{"formula": "cubic MgZrPdAg", "sg": "F4̄3m", "case": "(110)-oriented surface, thickness t = 4.6 Å", "xc": "DFT-LDA", "work function [eV]": 4.30}
{"formula": "In2CuAu3Sn3", "sg": "P3m1", "case": "(11-20) surface, 4.6 Å film", "xc": "r²SCAN", "remark": "doubtful", "density of states N(E) averaged over approximately E_F ± 0.2 eV [states/eV per atom]": 0.424}
{"formula": "tetragonal Na₂AgCl₃", "sg": "I4/mmm", "case": "(001)-oriented surface, thickness t = 8.3 Å", "xc": "HSE", "calculated bandgap energy [eV]": 3.66}
{"formula": "orthorhombic Ir₆CoGa₅", "sg": "Immm", "xc": "GGA-PBEsol", "longitudinal wave velocity of the polycrystalline aggregate [km/s]": 4.796, "isotropic aggregate V_S [km/s]": 2.332, "Θ_D (elastic) [K]": 327.6}
{"formula": "orthorhombic TiW₂NbO₈", "sg": "Cmm2", "case": "(100)-oriented surface, thickness t = 10.1 Å", "xc": "BEEF-vdW", "work function [eV]": 4.22}
{"formula": "tetragonal TiNi₂Si₃", "sg": "I4/mmm", "case": "(101)-oriented surface, thickness t = 7.3 Å", "xc": "GGA-PBEsol", "work function [eV]": 4.59}
{"formula": "monoclinic Sc₄AsPSe₂", "sg": "P2/m", "xc": "HSE", "density of states N(E) averaged over approximately E_F ± 0.4 eV [states/eV per atom]": 0.320, "alloy formation enthalpy from the R3̄m parent compounds Sc₂AsSe and Sc₂PSe [meV atom⁻¹]": 2.187}
{"formula": "triclinic SnSi₅C₂Ge₄", "sg": "P1", "xc": "GFN1-xTB (tight binding)", "density of states N(E) averaged over approximately E_F ± 0.4 eV [states/eV per atom]": 0.149}
{"formula": "TiMnRuSi", "sg": "F-43m", "case": "neutral Ti-on-Mn antisite, 32-atom cell", "xc": "HSE", "density of states N(E) averaged over approximately E_F ± 0.4 eV [states/eV per atom]": 0.175, "degree of spin polarisation around E_F [%]": -90.63, "net spin magnetic moment per cell [μ_B]": 5, "maximum local spin moment [μ_B]": 1.310}
{"formula": "tetragonal Y₂Pd₃ZnSi₄", "sg": "P4̄m2", "case": "Fe on the Pd site (5-fold site), substitution level 1/12", "xc": "HSE", "density of states N(E) averaged over approximately E_F ± 0.4 eV [states/eV per atom]": 0.274}
{"formula": "trigonal ordered InP₀.₃₇₅As₀.₆₂₅", "sg": "P3m1", "case": "Al on the In site (site 3 of 8), substitution level 1/24", "xc": "r²SCAN+D4", "remark": "doubtful: it includes the strain energy of another functional's geometry", "substitution energy E_sub [eV]": -0.49}
{"formula": "orthorhombic Zr₃Pd₄P₄", "sg": "Immm", "case": "neutral P vacancy (8-fold site), periodic cell with 33 atoms", "xc": "HSE", "density of states N(E) averaged over approximately E_F ± 0.4 eV [states/eV per atom]": 0.276}